First-principles data

| crystal | functional | remark | forward activation barrier from the adsorbed reactant [eV] |
|---|---|---|---|
| splitting of Ta(CH3)3Cl2* into Ta(CH3)2Cl2* and CH3* on the Al3Ta(110) surface with aluminum as the outermost layer | RPBE//rev-vdW-DF2 | an adsorbed state has a lower form, perhaps behind a barrier; DFT didn't follow the whole path; the reactant is unbound in this method, so this means little | 0.87 |